Computed values

- monoclinic Sr2SiO4: DFT-HSE06 calculated band gap 6.34 eV
- KMo3S3 (No. 176): DFT-r2SCAN calculated band gap 0.00 eV
- BaYCuTe2Se (Cmcm): DFT-HSE06 calculated band gap 1.27 eV
- ZrSnSe2S2 (No. 31): DFT-HSE06 calculated band gap 0.53 eV
- NiO2 (No. 186): DFT-HSE06 calculated band gap 2.52 eV
- PbAl2Se2S2 (No. 66): DFT-HSE06 calculated band gap 3.02 eV
- Rb3CaNi2F9 (P-3m1): r²SCAN+U calculated band gap 5.39 eV
- TlAg2SnBr8 (No. 2): DFT-HSE06 calculated band gap 0.49 eV
- TmFe4B (P6/mmm): DFT-r2SCAN (remark: 4f levels left out) calculated band gap 0.00 eV
- KTl2GaCl6 (No. 164): DFT-HSE06 calculated band gap 4.51 eV
- AgMn2InTe4 (No. 121): DFT-HSE06 calculated band gap 2.11 eV
- FeBr3 (No. 1): DFT-HSE06 calculated band gap 2.65 eV
- LaSeS (I4/mmm): DFT-HSE06 calculated band gap 0.00 eV
- KGaThCl6 (No. 163): DFT-HSE06 calculated band gap 4.64 eV
- ZrPd7Au4 (P-1): DFT-HSE06 calculated band gap 0.00 eV
- Cs2LaNpS4 (No. 164): DFT-HSE06 calculated band gap 1.44 eV
- Nd2ONBr (P3m1): DFT-HSE06 (remark: 4f levels left out) calculated band gap 3.36 eV
- NaPb2CeTe4 (No. 10): DFT-HSE06 calculated band gap 1.60 eV
- Lu2MnO2Se2 (No. 115): DFT-HSE06 calculated band gap 2.79 eV
- SrIrSiN (No. 129): DFT-HSE06 calculated band gap 0.00 eV
- BaMoCl6 (R-3): DFT-HSE06 calculated band gap 1.26 eV
- K2ThCl6 (P21/c): DFT-HSE06 calculated band gap 6.60 eV
- NpI4Cl (No. 87): DFT-HSE06 calculated band gap 0.65 eV
- BaAg2GeSe3S (No. 1): DFT-HSE06 calculated band gap 1.13 eV